First-principles data

* Al(EtCp)Cl2 adsorbed on Al/Ir-terminated IrAl(110): detailed balance with unit sticking on rev-vdW-DF2 (remark: this method missed its lab check on binding energies) log10 of the desorption rate constant in s⁻¹ (200 °C) -13.9, log10 of the desorption rate constant in s⁻¹ (300 °C) -8.1, log10 of the desorption rate constant in s⁻¹ (400 °C) -4.0